DFT results

1. hexagonal Pd$_{2}$Si [P-62m], F diffusing interstitially, along [001], the fastest diffusion direction, p(HF) = p(H$_{2}$) = 1 bar, assuming a dilute solution and no compound formation: PBEsol + harmonic transition-state theory on rescaled r²SCAN geometries and vibrations (remark: not checked against measurements) log10 permeability in atoms/(m·s) at 100 °C -27.5, log10 permeability in atoms/(m·s) at 400 °C -7.3, log10 permeability in atoms/(m·s) at 800 °C 2.2